BiInTe2 (space group R-3m); r2SCAN+rVV10; mass density 7.33 g cm⁻³; energy relative to competing phases 44 meV/atom; crystal binding energy relative to isolated atoms 2.84 eV per atom; density of states at the Fermi energy 0.03 per eV per atom
NH4FeS2 (space group C2/m); r2SCAN+rVV10; mass density 2.33 g cm⁻³; energy relative to competing phases -40 meV/atom; crystal binding energy relative to isolated atoms 3.63 eV per atom
Si7O2N7H3 (space group P1); r²SCAN; mass density 2.41 g cm⁻³; crystal binding energy relative to isolated atoms 5.46 eV per atom
TlZnVO4 (space group R3); r²SCAN; mass density 5.16 g cm⁻³; crystal binding energy relative to isolated atoms 4.79 eV per atom
YNi2O6 (space group P-31m); r²SCAN; mass density 5.15 g cm⁻³; energy relative to competing phases 103 meV/atom; crystal binding energy relative to isolated atoms 4.99 eV per atom; density of states at the Fermi energy 0.64 per eV per atom
strontium indium sulfide (space group Cccm); PBE; mass density 3.93 g cm⁻³; crystal binding energy relative to isolated atoms 3.69 eV per atom
Rb2NaVF6 (space group Fm-3m); r2SCAN+U; mass density 3.96 g cm⁻³; energy relative to competing phases -54 meV/atom [expt.: density 3.92 g/cm³ (elpasolite, powder)]
Mn8FeH (space group I4/mmm); r²SCAN; mass density 6.48 g cm⁻³; energy relative to competing phases 50 meV/atom; crystal binding energy relative to isolated atoms 3.25 eV per atom; density of states at the Fermi energy 0.56 per eV per atom
PbGeO3 (space group P2/c); r²SCAN; mass density 6.69 g cm⁻³; energy relative to competing phases 12 meV/atom; crystal binding energy relative to isolated atoms 4.68 eV per atom [expt.: PbGeO3 (phase not stated): density 6.54 g/cm³ (single crystal)]
NaBaLuCl6 (space group P-31c); PBE; mass density 3.20 g cm⁻³; energy relative to competing phases 7 meV/atom; crystal binding energy relative to isolated atoms 4.04 eV per atom
CrRuO4 (space group Cmmm); r2SCAN+U; mass density 5.93 g cm⁻³; density of states at the Fermi energy 0.34 per eV per atom
uranium diarsenide (space group P4/nmm); r²SCAN; mass density 9.78 g cm⁻³; energy relative to competing phases -20 meV/atom; crystal binding energy relative to isolated atoms 4.59 eV per atom; density of states at the Fermi energy 0.73 per eV per atom